Computed values

At the ωB97M-V//ωB97X-D3(BJ) level, gaseous MoH(CO) (name: carbonylhydridomolybdenum) shows a Mo 5s weight in the hole orbital created by vertical ionization of 50 %, a Mo 4d weight in the hole orbital created by vertical ionization of 36 %, a H 1s weight in the hole orbital created by vertical ionization of 11 % and a r$_{rms}$ (ionized orbital, vertical ionization) of 1.7 Å.